Crystal & Case & Method & Remark & Result \\
\hline
step in which adsorbed CoCl2 and adsorbed Si react to give adsorbed CoCl and adsorbed SiCl on Co(0001) & - & rev-vdW-DF2 & the saddle is only one stage's, and another may be higher; DFT didn't follow the whole path & transition-state Co–Cl bond length for the bond being broken 4.01 Å; Cl-Si separation at the saddle point for the nascent bond 2.07 Å; absolute value of the transition-state imaginary frequency, frozen slab 61 cm^-1; net Bader charge of the adsorbate at the transition state -0.04 e; ΔE_ZPE‡ for the forward reaction -0.01 eV \\
reaction CoCl2* + Si* → CoCl* + SiCl* on Si-terminated CoSi2(111) & - & rev-vdW-DF2 & - & transition-state Co–Cl bond length for the bond being broken 3.50 Å; Cl-Si separation at the saddle point for the nascent bond 2.96 Å; absolute value of the transition-state imaginary frequency, frozen slab 109 cm^-1; net Bader charge of the adsorbate at the transition state -1.05 e; ΔE_ZPE‡ for the forward reaction -0.01 eV \\
the reaction Co(tmeda)Cl* → Co(tmeda)* + Cl* on Co/Si-terminated CoSi(100) & tmeda: tetramethylethylenediamine & rev-vdW-DF2 & - & transition-state Co–Cl bond length for the bond being broken 3.52 Å; absolute value of the transition-state imaginary frequency, frozen slab 28 cm^-1; net Bader charge of the adsorbate at the transition state -0.40 e; ΔE_ZPE‡ for the forward reaction -0.05 eV \\